Q: What does RPBE//rev-vdW-DF2 give for the H-loss step SiH$_{2}$* → SiH* + H* on the ScSi(010) slab (Sc/Si-terminated, bulk cell edges c < a < b) (remark: not checked against measurements; the program warned about an electronic state)?
A: The reaction energy (each species adsorbed separately) is -0.50 eV.

Q: What does rev-vdW-DF2//r2SCAN+rVV10 give for the ligand transfer F* + HCOOH → HCOO* + HF, which hands HCOO to a top Ga atom (originally bonded to 3 F and 2 O) on fluorinated β-Ga$_{2}$O$_{3}$(010) with 11.6 F/nm² (simulation cell with a 1.37 nm² cross-section parallel to the surface) (remark: not checked against measurements; the product has a lower form; the surface is metastable, as it has a lower form)?
A: The reaction energy (from the separated reactants to the separated products) is -0.53 eV and the desorption energy of the gaseous product is 0.80 eV.

Q: What does rev-vdW-DF2 give for cyclo[C(CCH$_{3}$)CHCH(O)CHCH]* + * → cyclo[C(CCH$_{2}$)CHCH(O)CHCH]* + H* over Ru(10-11) (remark: not checked against measurements)?
A: The reaction energy (each species adsorbed separately) is -0.34 eV.

Q: What does optB88-vdW//rev-vdW-DF2 give for the decomposition of chemisorbed or physisorbed TiNCl3 to surface-bound TiNCl2 and Cl on N/Ti-terminated TiN(100) (remark: this method puts whole depositions too far uphill)?
A: The reaction energy (each species adsorbed separately) is 0.30 eV.